DFT results

ScPdAuZn (No. 216), Au$_\text{Pd}$ (q = 0), 32-atom host supercell by DFT (r2SCAN) → average outward displacement of the defect's nearest neighbors 0.025 angstrom, maximum host-atom displacement 0.030 angstrom
ordered MgGa$_{0.5}$Al$_{1.5}$O$_4$ (No. 160), V$_\text{O}$ (q = 0) (next to 3 Al and 1 Mg), 56-atom host supercell by DFT (r2SCAN) → average outward displacement of the defect's nearest neighbors -0.034 angstrom, maximum host-atom displacement 0.134 angstrom
Sc$_4$InBiO (No. 11), V$_\text{O}$ (q = 0), 28-atom host supercell by DFT (r2SCAN) → average outward displacement of the defect's nearest neighbors -0.003 angstrom, maximum host-atom displacement 0.082 angstrom
In$_2$Sn$_3$S$_7$ (No. 11), V$_\text{S}$ (q = 0) (site 2 of 7), 48-atom host supercell by hybrid DFT (HSE06) → average outward displacement of the defect's nearest neighbors 0.127 angstrom, maximum host-atom displacement 1.010 angstrom